First-principles data

| compound | symmetry | theory | remark | mean electron effective mass [electron masses] |
|---|---|---|---|---|
| Al4SeS3 | Cm, monoclinic | r2SCAN+D3(BJ) | doubtful | 0.46 |
| Cd2In2O5 | R3m, rhombohedral | r2SCAN | - | 0.14 |
| CsRbCa2As2 | P4mm, tetragonal | v2-sregTM | - | 0.25 |
| MgCdZnO3 | Imm2, orthorhombic | r2SCAN | - | 0.23 |
| Be2Ge2P3Sb | C2, monoclinic | HSE06 | - | 0.32 |
| CsPbSe3 | P-1, triclinic | TASK | - | 0.49 |
| Sr2CaSbCl3 | P4/mmm, tetragonal | r2SCAN | - | 0.47 |
| ScSi2NbO8 | I-4m2, tetragonal | r2SCAN | - | 2.12 |